First-principles data

PdCu3Ga3 in P63/m by DFT (r2SCAN) => field gradient Vzz (Pd) 2.62 ×10²¹ V/m², field gradient's asymmetry (Pd) 0.00, quadrupole coupling size (Pd) 41.9 MHz, highest NQR line (Pd) 12.6 MHz, field gradient Vzz (Cu) 1.10 ×10²¹ V/m², field gradient's asymmetry (Cu) 0.20